hafnium(IV) sulfide [P6_3/mmc, No. 194] was studied in HSE06, where its theoretical band gap equals 0.71 eV. In experiments on HfS2 (hexagonal), the band gap is 2.0 eV (indirect).

Within PBE, a (10-10)-oriented surface of Nb2TaC3 [P-3m1, No. 164] (8.2 Å slab) is found to have a density of states within about 0.2 eV of the Fermi level of 0.376 states/eV per atom.

Within PBE+D3(BJ), a sheet of BiSbSTe2 [R3m] (1 layer) (remark: doubtful) is found to have an ionization potential of 5.11 eV.

A sheet of InGaSe2 [P-3m1] (1 layer) was studied in PBE+D3(BJ), where its mean distance to the nearest neighbour equals 2.574 Å, its height between the outermost atoms equals 5.132 Å and its lattice constant a equals 3.892 Å.